Computed values

We ran PET-OMAD-S (machine-learned potential) on K2SrPbI6 (space group Fm-3m, cubic) and found that its lowest zone-centre optic mode frequency (negative when imaginary) is -51.63 cm^-1.

When AuGaS2 (space group I-42d) is calculated with DFT (PBEsol), the lowest zone-centre optic mode frequency (negative when imaginary) is -33.76 cm^-1.